Simulation summary

Formula & Space group & System & Theory & Remark & Surface energy [J/m²] \\
\hline
CaMnZn₂(100) & #129 & d_slab = 4.0 Å & LDA & doubtful: it includes the strain energy of another functional's geometry & 1.24 \\
perovskite lanthanum rhodate(001) & - & d_slab = 10.9 Å & PET-MAD-S 1.6 (machine-learned potential) & - & 1.49 \\